First-principles data

| formula | symmetry | system | functional | remark | result |
|---|---|---|---|---|---|
| AuAg3 | I4/mmm | neutral N interstitial, 32-atom cell, Au-rich | mBEEF | doubtful: it includes the strain energy of another functional's geometry | formation energy 3.81 eV |
| NiBi | Cmcm | (100) surface, 5.5 Å film | r2SCAN | - | specific surface energy 0.78 J m⁻² |
| La2Rh3GaSi4 | P-4m2 | neutral Si vacancy (site 3 of 3), 30-atom cell | r2SCAN+SOC | - | average DOS within approximately ±0.4 eV of the Fermi level 0.549 states/eV per atom |
| HfSeTe | Cm | sheet, 1 layer | r2SCAN+D3(BJ) | - | EA 4.81 eV |
| In7NP3As3 | Imm2 | Ti_In (site 7 of 7), 1 in 14 | r2SCAN+D3(BJ) | doubtful: it includes the strain energy of another functional's geometry | substitution energy E_sub -0.11 eV |
| ordered Hf0.4Zr0.6Se2 | C2/m | - | rVV10 | without LO-TO splitting | highest phonon wavenumber at q = 0 (without LO–TO splitting) 238 cm^-1 |
| V2Ti | Fd-3m | v_V⁰, 24-atom cell, Ti-rich | r2SCAN | - | formation energy 0.89 eV |
| AgMoCl6 | R-3 | Nb_Mo, 1 in 4 | PBEsol | - | substitution energy E_sub -2.50 eV |
| Sc3CF3 | R-3 | freestanding sheet, 1 layer | r2SCAN+D3(BJ)-ATM | - | heat of formation -2.69 eV/atom |
| 1T-TaS2 | - | Zr_Ta, 25% Zr | HSE06+D3(BJ) | - | average DOS within approximately ±0.4 eV of the Fermi level 0.314 states/eV per atom |
| NiCu2 | P-3m1 | (0001) surface, 18.4 Å film | r2SCAN | - | specific surface energy 1.66 J m⁻² |
| SnAgSc | P63mc | (10-10) surface plane, 11.8 Å film | LDA | doubtful: it includes the strain energy of another functional's geometry | specific surface energy 1.60 J m⁻² |
| CuNiRu2 | P4/mmm | - | r2SCAN | - | heat of formation 0.27 eV/atom |
| NbZr3Hf | - | thin film exposing the (010) face, about 14 Å thick (on the ordered crystal's own axes) | MS-B86bl | - | work function 3.63 eV |
| CdPb4S3Te2 | C2/m | - | HSE06 | - | computed band gap Eg 1.06 eV |
| Ga2Pd3Mg3 | Cmcm | (001) surface plane, 13.1 Å film | HSE06 | doubtful: it includes the strain energy of another functional's geometry | specific surface energy 0.99 J m⁻² |
| ordered Zn0.5Hg0.5Se | Cm | - | HSEsol | - | computed band gap Eg 0.81 eV |
| Cu7LaO12 | Im-3 | V_O⁰, 40-atom cell | HSE06 | - | average DOS within approximately ±0.4 eV of the Fermi level 0.231 states/eV per atom |
| ordered Cs0.5Rb0.5Na2As0.75P0.25 | Fmm2 | - | SevenNet-0 (machine-learned potential) | doubtful: it relaxed to a cell whose proportions differ from the given one's by over 8% | shear modulus (VRH average) 7.95 GPa; polycrystalline Young's modulus (Hill) 19.56 GPa; ω_max(Γ) of the simulation cell 195.2 cm^-1; energy relative to the composition-weighted average of CsRbNa4As2 and CsRbNa4P2 in their Pmm2 forms 0.592 meV/atom; ν (Hill average) 0.231; longitudinal acoustic velocity (polycrystalline average) 2.918 km/s |
| ZrVO4 | C2/m | neutral Ar interstitial, 36-atom cell, from the pure elements | r2SCAN+rVV10 | doubtful: it includes the strain energy of another functional's geometry | formation energy 0.89 eV |
| AuPtRhTi | I-4m2 | Ga_Au, 1 in 8 | HSE06 | - | substitution energy E_sub -1.87 eV |
| YBiO2I2 | P4mm | - | r2SCAN+D3(BJ) | - | computed largest spacing between adjacent energy levels near the Fermi level 2.253 eV; computed HOMO-LUMO gap 2.253 eV |
| SnHfS4 | Pmc21 | freestanding sheet, 2 layers | vdW-DF-cx | - | EA 6.20 eV |
| Co2CuAl4 | I4/mmm | (110) surface, 9.8 Å film | r2SCAN | - | mean distance to the closest neighbouring atom 2.542 angstrom; film thickness (nucleus to nucleus) 8.055 angstrom; shortest nearest-neighbor distance 2.406 angstrom |